formula & space group & functional & result \\
\hline
Mn$_{5}$As (manganese arsenide) & Cmmm, no. 65 & r2SCAN & unscreened Drude plasma energy 3.36 eV; minimum unscreened plasma energy over polarizations 2.31 eV; lowest plasmon frequency 16.35 eV; α$_{s}$ (opaque sample) 47 %; daylight transmission at 10 nm thickness 27 %; spectral width of the hyperbolic regime 0.00 eV \\
Y-Rh-Zn compound YRh$_{2}$Zn & Fm$\bar{3}$m, no. 225 & r2SCAN & unscreened Drude plasma energy 5.16 eV; lowest plasmon frequency 13.43 eV; α$_{s}$ (opaque sample) 41 %; daylight transmission at 10 nm thickness 26 %; mean interband ε″ (800–2500 nm) 32 \\